Computed values

Crystal & Case & Functional & Remark & Deviation of the cation interplanar spacing d_1,2 from its bulk value (planes indexed from the surface with positive polarization charge) [%] & Deviation of the cation interplanar spacing d_2,3 from its bulk value (planes indexed from the surface with positive polarization charge) [%] & Deviation of the cation interplanar spacing d_3,4 from its bulk value (planes indexed from the surface with positive polarization charge) [%] & Deviation of the cation interplanar spacing d_4,5 from its bulk value (planes indexed from the surface with positive polarization charge) [%] & Deviation of the cation interplanar spacing d_5,6 from its bulk value (planes indexed from the surface with positive polarization charge) [%] & Deviation of the cation interplanar spacing d_6,7 from its bulk value (planes indexed from the surface with positive polarization charge) [%] \\
\hline
substrate-free Hf0.5Zr0.5O2 film with a thickness of 12 cation layers, cut parallel to the (011) plane of the polar Pca21 crystal & Ps along c, interleaved Hf and Zr atomic layers, H⁺(ads) on the negative surface and OH⁻(ads) on the positive, 1 each per 37 Å² cell & r2SCAN+rVV10 & not checked against measurements & -22.0 & 10.2 & -2.8 & 1.8 & -0.9 & 0.4 \\